Calculations on Ba₂RhGe (No. 160) with r2SCAN+rVV10 yield a volume dependence of the magnetic moment, ∂ln m/∂ln V of -1.80 and a B of 17.4 GPa.
Calculations on InIrO₄ (No. 13) with r2SCAN yield a volume dependence of the magnetic moment, ∂ln m/∂ln V of 0.38 and a B of 183 GPa.
With r2SCAN, we obtain for VZnAl₂ (No. 123) a volume dependence of the magnetic moment, ∂ln m/∂ln V of 2.64 and a B of 108 GPa.
With r2SCAN, we obtain for Fe2MnAl (F-43m) a volume dependence of the magnetic moment, ∂ln m/∂ln V of 0.53 and a B of 152 GPa.
Calculations on CrFeIr₆ (No. 123) with r2SCAN yield a volume dependence of the magnetic moment, ∂ln m/∂ln V of 1.73 and a B of 305 GPa.
With r2SCAN, we obtain for CoNi₅ (No. 65) a volume dependence of the magnetic moment, ∂ln m/∂ln V of 0.59 and a B of 217 GPa.
Calculations on NiPd₅ (No. 189) with r2SCAN yield a volume dependence of the magnetic moment, ∂ln m/∂ln V of 0.12 and a B of 177 GPa.
With r2SCAN, we obtain for V₅Co (No. 65) a volume dependence of the magnetic moment, ∂ln m/∂ln V of 5.55 and a B of 188 GPa.